Computed values

β-strontium cyanamide was studied in r²SCAN, where its shortest C–N distance equals 1.23 Å and its shortest Sr–N distance equals 2.63 Å.